- ZrSCl (I-4m2, No. 119): r²SCAN net magnetic moment μ 0.00 μ_B/atom
- Lu5AgSe8 (P-1): r²SCAN+rVV10 net magnetic moment μ 0.00 μ_B/atom
- BiI3 (Pnma, No. 62): PBE net magnetic moment μ 0.00 μ_B/atom
- La2YNi3Sn3 (C2/m, No. 12): r²SCAN density ρ 7.37 g cm⁻³, energy relative to competing phases 48 meV/atom, cohesive energy E_c 4.59 eV atom⁻¹, density of states at the Fermi level 0.67 per eV per atom
- CsMgP (P63/mmc): PBE mean atomic volume 33.0 A^3/atom
- AlN2Cl3 (P63mc, No. 186): r²SCAN+D4 mean atomic volume 25.3 A^3/atom
- Ba3PdS5 (P63/mcm): r²SCAN+rVV10 density ρ 5.11 g cm⁻³, energy relative to competing phases 147 meV/atom, cohesive energy E_c 4.56 eV atom⁻¹, density of states at the Fermi level 0.25 per eV per atom
- S2O3F4 (P-1, No. 2): r²SCAN+D4 formation energy from the elements -1.55 eV atom⁻¹
- KBOS (Ima2, No. 46): HSE06 computed E_gap 3.93 eV
- Ti2PoO6 (P-31m, No. 162): HSE06 computed E_gap 2.44 eV
- Cu3Fe4ThO12 (Im-3, No. 204): r²SCAN+U net magnetic moment μ 0.00 μ_B/atom
- BaSrCo2O6 (P-6m2, No. 187): r²SCAN+U density ρ 5.77 g cm⁻³, energy relative to competing phases 20 meV/atom